Calculated properties

[HSE06-D3(BJ)//r2SCAN+rVV10] Si(100)-(2×1), with one F on each dimer atom, etch step (*Si)2SiF2 + Br2(g) → (*Si)SiBrF2 + *SiBr (Br2 breaking the Si-Si back bond; once the site has reacted with 1 F2), 1.18 nm² cell (remark: r2SCAN+rVV10 missed its lab check on barriers; a lower path may exist): intrinsic activation barrier (referenced to the adsorbed reactants) = 0.85 eV, TS energy relative to isolated reactants = 0.57 eV, activation energy of the reverse reaction = 2.01 eV, overall energy barrier (largest rise from any state to a later one) = 0.85 eV
[r2SCAN] a-InGaO (In:Ga = 1:5), Ga atom (bonded to 5 O; 3.97 Å from the defect) at interstitial H (charge -1; as a hydroxyl; nearest metals Ga at 2.6 Å, In at 2.7 Å, Ga at 2.8 Å, Ga at 2.9 Å and Ga at 3.2 Å) (remark: not checked against measurements; a learned potential made the glass; metals trap two of the electrons, and in HSE06 such forms are almost never as stable as charge +1; includes a lasting rearrangement of the glass; without the cell's charged background, about 0.2 eV higher per unit of positive charge; with the core hole its sign may differ): Ga 1s BE shift (initial state only) vs. mean Ga BE of the defect-free film = -0.28 eV, initial-state chemical shift of the Ga 1s XPS binding energy from the same atom's defect-free value = 0.15 eV
[G0W0@ωB97X-D3(BJ)//ωB97X-D3(BJ)] gaseous Ni(OAc), name: (acetato)nickel (remark: not checked against measurements): binding energy of occupied level 19, counted from the highest, with levels of like energy grouped = 29.6 eV, binding energy of occupied level 20, counted from the highest, with levels of like energy grouped = 32.7 eV
[binary-encounter-Bethe (BEB) theory on G0W0 levels//ωB97X-D3(BJ)] gaseous SnH2(C2H4), name: (ethylene)dihydridotin (remark: not checked against measurements): total electron-impact ionization cross section at 70 eV = 11.4 Å², total electron-impact ionization cross section at 100 eV = 10.5 Å², total electron-impact ionization cross section at 200 eV = 7.76 Å², total electron-impact ionization cross section at 500 eV = 4.32 Å², total electron-impact ionization cross section at 1000 eV = 2.56 Å²